Calculated properties

rev-vdW-DF2 predicts that the reaction H2* + Cl* → HCl* + H* on Ru/Si-terminated CsCl-type RuSi(110) precovered with 8.2 Cl per nm² (0.97 nm² cell) (remark: this method missed its lab check on clean surfaces' barriers; the layer rearranges into a higher form than its reference, and a lower one may exist; the surface itself rearranges; the layer has a lower arrangement that the search missed; the search may have missed a lower arrangement of the layer) has a transition-state energy relative to the separately adsorbed reactants of 1.00 eV.

r2SCAN molecular dynamics predicts that a recoiling In atom in InGaAs2 (CuAu-ordered zinc blende structure, bonded to 4 As, 144-atom cell at 0 K, kicked along [-0.48 -0.73 1], 14° from pointing at a bonded neighbour, on a line that passes 0.6 Å from the As atom 2.5 Å ahead) has a maximum excursion d_max of the primary knock-on atom (PKA) following a recoil of 6.91 eV of 1.47 Å, a maximum excursion d_max of the primary knock-on atom (PKA) following a recoil of 8.29 eV of 1.73 Å, a maximum excursion d_max of the primary knock-on atom (PKA) following a recoil of 9.95 eV of 1.91 Å, a maximum excursion d_max of the primary knock-on atom (PKA) following a recoil of 10.9 eV of 1.99 Å and a maximum excursion d_max of the primary knock-on atom (PKA) following a recoil of 11.9 eV of 2.08 Å.